Simulation summary

metathesis reaction RuH(O)F3 + SiH4 → RuH2(O)F2 + SiH3F in the gas phase by CCSD(T)//ωB97X-D3(BJ) (remark: not checked against measurements; a species has a lower, rearranged form; its basis overbinds saddles with such heavy atoms, so the barrier is probably too low) → activation enthalpy at 298 K (from separated reactants, singlet path) 39.1 kJ/mol
AlMe2(OiPr) adsorbed on bare hexagonal La2O3(0001), coverage 0.83 per nm², intact by r2SCAN+rVV10 → net Bader charge on the adsorbate 0.02 e, vacuum level shift on adsorption 0.16 eV
3C-SiC in F-43m, Co_Si center, spin magnetic moments of 4 and 3 μB in charge states -1 and -2, respectively by HISS (remark: the spin is unsure; such barriers missed their lab check, and real ones can be far lower) → classical capture barrier from the configuration-coordinate curves (electron capture at charge -1) 0.15 eV, Marcus capture barrier (electron capture at charge -1) 0.14 eV
rutile TiO2 codoped with 1 Ga_Ti and 1 Cl_O per 16 f.u., clamped single-domain crystal at 0 K, lowest-energy atomic arrangement found, optimized at zero stress, space group Cm, referred to ideal rutile axes a ≤ b by r2SCAN+rVV10 with PBEsol's Born charges and ε∞ (remark: this method missed its lab check; the rutile cell can't hold a distortion that may lower it; the cell is polar, so this may be a frozen ferroelectric's response; undoped rutile TiO2 comes out much too soft) → mean static permittivity 143, static permittivity along a 92.1, static permittivity along b 92.1, static permittivity along c 244
tetragonal (P42/nmc) Hf0.5Zr0.5O2 doped with 6.25 at.% Sn (cation basis), epitaxial constraint: polar phase (111), biaxial strain 0%, orientation of lowest energy for this phase, 1 SQS, Hf15Zr15Sn2O64 by HSE06 on r2SCAN+rVV10 geometries (remark: not checked against measurements) → highest filled level relative to the polar Pca21 film's (aligned at the anions) -0.15 eV, lowest empty level relative to the polar Pca21 film's (aligned at the anions) 0.22 eV
hydrolysis of the Si–Cl bond in Si(SiH3)3–Cl (a cluster model of halogen-etched silicon) in aqueous solution, 2 additional explicit water molecules, pure water, associative mechanism by PBE0-D3(BJ)/SMD//B3LYP-D4 (remark: this method missed its lab check; no saddle was found, so a constrained structure stands in for it) → Gibbs energy of the first transition state relative to the separated reactants (Si-O forms, 25 °C) 26.4 kJ/mol
β-Si3N4(0001) with respective NH2 and NH surface densities of 6.0 and 6.0 nm⁻², reaction N-H* + [Cu(iPr-amd)]2 → N-Cu2(iPr-amd)* + HiPr-amd (first ligand exchange; iPr-amd = N,N'-diisopropylacetamidinato), cell area 1.50 nm² by RPBE//r2SCAN+rVV10 (remark: r2SCAN+rVV10 missed its lab check on barriers) → overall barrier (largest rise from any state to a later one, desorption included) 2.28 eV
α-Al2O3, (Hf_Al + Zr_Al) complex, charge +1, spin 1/2, about C3 symmetry, nucleus: Zr with 6 O at 2.02 to 2.18 Å, part of the defect and with the most spin by DD-PBE0 on HSE06 geometries (remark: hardly checked against measurements for such a metal; much of the isotropic part may be the PAW potential's error; the isotropic part is numerically unsure by about 3 MHz; the orbital term is left out, and may be large; the isotropic part lacks core polarization) → isotropic ⁹¹Zr hyperfine coupling a 41.6 MHz
2H-AlN, (B_Al + V_Al) complex, charge -1, spin 1, about C1 symmetry, nucleus: Al with 4 N at 1.87 to 1.93 Å, 3.02 Å from the atom with the most spin by DD-PBE0 on HSE06 geometries (remark: the isotropic part lacks core polarization) → isotropic ²⁷Al hyperfine coupling a -14.5 MHz, axial ²⁷Al hyperfine coupling b (A∥ = a + 2b) 0.49 MHz
short-circuited SrVO3/PbZr0.5Ti0.5O3/SrVO3 (001) capacitor with a tetragonal P4mm film and SrO-terminated electrodes, thickness 17 cation planes, (Zr,Ti)O2 terminal planes, ordered Zr/Ti alloy, electrode cubic perovskite SrVO3 matched to the film lattice, ideal abrupt monodomain model by RPBE on r2SCAN+rVV10 geometries (remark: the same calculation in r2SCAN+rVV10 missed its lab check; sensitive to spin; carriers spilled into the film in r2SCAN+rVV10, so barriers and fields reflect a pinned band edge, not the interface; includes any change in the interface's bonding) → change in the electron barrier on polarization switching (pointing away from the electrode minus toward it) 1.73 eV
gaseous AlC12H26NO3 in the saturated vapor over solid Al2(C11H23NO3)2(Me)2 (C11H23NO3 has SMILES COCCN(CC(C)(C)[O-])CC(C)(C)[O-]), molecular crystal, sp. gr. P-1, Z(primitive) = 1 by r2SCAN-D4//rev-vdW-DF2 (remark: the same calculation in rev-vdW-DF2 missed its lab check on differences between like compounds; melting and decomposition are ignored; this method overstates metal-organics' vapor pressures, on average over tenfold) → mole fraction (at the temperature where the vapor pressure is 1 Torr) 0.00049
interstitial H near the HfSiO4/Si(001) interface, 0.1 Å into the amorphous HfSiO4 from interface 2, the lower (001) face of Si against HfSiO4, bonded to 2 Si at charge +1, bonded to 1 Si at charge -1 by HSE06 (remark: one site in one model; shallow levels aren't counted) → stable charge with the Fermi level at the VBM of Si 1 e, stable charge with the Fermi level at the CBM of Si -1 e
non-crystalline In–Ga–Zn oxide with [In]:[Ga]:[Zn] = 2:3:1, Ga atom (bonded to 4 O; 2.68 Å from the defect) at an O vacancy holding one H (charge +1; as H on metal; the missing O was bonded to 3 In and 1 Ga; nearest metals In at 2.3 Å, In at 2.4 Å, Ga at 2.4 Å, In at 2.5 Å and Ga at 2.8 Å) by r2SCAN (remark: such values missed their lab check; a learned potential made the glass) → quadrupole coupling C_Q of ⁷¹Ga -16.9 MHz, field-gradient asymmetry η 0.49
sinoite (Si2N2O), substitutional vanadium impurity at the Si site, charge -1, spin 1, about C1 symmetry, nucleus: Si with 1 O at 1.64 Å and 3 N at 1.67 to 1.74 Å, 3.0 Å from the atom with the most spin, mean of 2 alike by HSE06 (remark: the isotropic part lacks core polarization) → principal ²⁹Si hyperfine value (smallest in size) -11.0 MHz, principal ²⁹Si hyperfine value (middle in size) -11.3 MHz, principal ²⁹Si hyperfine value (largest in size) -13.5 MHz
pristine Ta(110) surface, reaction C5H5* + H* → CpH (ligand's removal by adsorbed hydrogen; following CpH → C5H5* + H*), 1.23 nm² supercell by r2SCAN+rVV10 → Bader charge of the reacting H atom at the transition state -0.21 e
a-In-Zn-O (cation ratio In:Zn = 1:1), Zn atom (bonded to 4 O; 3.75 Å from the defect) at interstitial H (charge -1; as H on metal; nearest metals In at 1.8 Å, In at 2.7 Å, Zn at 2.9 Å, In at 2.9 Å and Zn at 3.5 Å) by r2SCAN (remark: not checked against measurements; a learned potential made the glass; the structure isn't a minimum in HSE06; usually not the lowest form at this charge; without the cell's charged background, about 0.2 eV higher per unit of positive charge; with the core hole its sign may differ) → initial-state Zn 1s binding-energy shift (relative to its element's mean in the defect-free film) -0.17 eV, initial-state Zn 1s binding-energy shift (relative to the same atom without the defect) -0.14 eV
atomic I on the (110) facet of RuSi in the CsCl structure, Ru/Si-terminated, precovered with 7.2 Cl per square nanometre, supercell area of 0.97 nm² by optB88-vdW//rev-vdW-DF2 (remark: the same calculation in rev-vdW-DF2 missed its lab check on clean surfaces; the layer rearranges into a higher form than its reference, and a lower one may exist) → adsorption energy (negative if bound) -2.19 eV, change in adsorption energy from the clean surface (positive if weaker) 0.48 eV
Si4O5N2 on Si(001), Si atom (bonded to 1 H at 1.53 Å, 1 O at 1.64 Å and 2 Si at 2.35 to 2.38 Å; 2.2 Å from the defect's centre; 1.0 Å into the Si from the interface) at a regular Si-Si bond with added F (charge 0; spin moment 1 μB; 0.9 Å into the Si from the interface) in a stack by PBEsol ΔSCF on HSE06 geometries (remark: atoms' shifts narrowly missed their lab check; one small model of the interface; a bond of the stack has broken; the frozen core made Si's shifts 12% too large in test molecules) → initial-state part of the Si 2p shift (relative to the mean line inside the Si without the defect) 0.60 eV, final-state (screening) part of the Si 2p shift (relative to the mean line inside the Si without the defect) 0.32 eV
single F-for-O substitution in a low-density model of amorphous InGaZnO4 at 4.75 g/cm³, mean over sites, EF = E_CBM, vs. ½F2 and ½O2 by HISS (remark: a learned potential made the glass; not checked against measurements; some of its traps are shallow in r2SCAN, and may ionise in a larger cell) → formation energy (charge -1) -0.16 eV
bulk SiGe (F-43m) in which Zn substitutes for 6.25% of the Ge (N_Zn = 1.5×10²¹ cm⁻³), chemically ordered alloy, periodic neutral impurities, r2SCAN lattice of the undoped host by r2SCAN (remark: the same calculation in HSE06 missed its lab check) → change from spin-orbit coupling in the optical effective mass (undoped host with as many holes in rigid bands) 3 %
Ge-Ge oxidation in Ge(SiH3)2(OH)-GeH3 (SiGe model cluster) by H2O2(aq), single-step oxidation in 1 M etchant, 3 extra water molecules treated explicitly by LC-ωPBE-D3(BJ)/SMD//B3LYP-D4 (remark: this method missed its lab check; ωB97M-V's barriers for Ge and SiGe are far above those from measured etch rates) → Gibbs energy barrier at 25 °C (largest rise from the reactants or any minimum reached first) 169.3 kJ/mol, log10 of the Eyring rate per bond in s⁻¹ (25 °C, 1 mol/L of etchant) -16.9
amorphous As2Se3, reaction Se-Se + HF → Se-F + H-Se of one molecule with one Se-Se bond, at one 2.37 Å bond picked as typical, with the attacked Se bonded to 1 Se and 1 As, and the leaving Se to 1 Se and 1 As at an angle of 90° to the bond by PBE0-D3(BJ) on r2SCAN+rVV10 geometries (remark: the same calculation in r2SCAN+rVV10 missed its lab check on reaction energies; a learned potential made the glass) → reaction energy (from the free gas and the empty glass, negative if favourable) 1.55 eV
CH3OH(ads) → CH3O(ads) + H(ads) on Ru(0001) at a C2H5 precoverage of 5.9 nm⁻², supercell area of 1.02 nm² by harmonic transition-state theory on optB88-vdW//rev-vdW-DF2 (remark: the same calculation in rev-vdW-DF2 missed its lab check on clean surfaces' barriers) → log10 of the forward rate constant in s⁻¹ (200 °C) 4.2, log10 of the forward rate constant in s⁻¹ (300 °C) 5.5, log10 of the forward rate constant in s⁻¹ (400 °C) 6.4, log10 of the backward rate constant in s⁻¹ (300 °C, per site at unit coverages) 3.9, log10 of the reaction probability per collision from the gas (300 °C, if the layer doesn't block it) -6.8
Si-O scission by H3PO4(aq) in Si(OH)3-OAl(OH)2(H2O) (Al silicate cluster), microsolvated by 3 extra waters, 1 mol/L etchant, associative route by LC-ωPBE-D3(BJ)/SMD//B3LYP-D4 (remark: this method missed its lab check; includes the metal's uptake of water; the metal may hold too few waters; forms with a further bridge, which can be much lower, were left out) → Gibbs energy of the reactant complex relative to the separated reactants (25 °C) -25.5 kJ/mol, Gibbs energy of the first transition state relative to the separated reactants (Si-O forms and H transfer, 25 °C) 17.9 kJ/mol, Gibbs energy of the intermediate relative to the separated reactants (adduct, 25 °C) 12.8 kJ/mol, Gibbs energy of the second transition state relative to the separated reactants (Si-O breaks, 25 °C) 39.0 kJ/mol